Computed values

| Crystal | Case | Theory | Remark | Interatomic O-Sn distance in the activated complex (bond made by the reaction) [Å] | Interatomic Sn-F distance in the activated complex (bond made by the reaction) [Å] | Sn-O distance at the transition state, a bond that the reaction breaks, shorter of two [Å] | r‡(Sn-O), longer of two cleaved bonds [Å] | Fluorine-tin distance in the transition-state geometry, for the bond that breaks [Å] | ω_imag at the TS, lower bound on its absolute value [1/cm] |
|---|---|---|---|---|---|---|---|---|---|
| (001) SnF4 | ligand transfer F* + Sn(acac)2 → acac* + SnF(acac), which hands acac to a top Sn atom (originally bonded to 6 F), lateral cell area of 1.65 nm² | r²SCAN+rVV10 | the saddle covers only a later part of the step | 2.08 | 2.29 | 2.73 | 3.94 | 2.06 | 41 |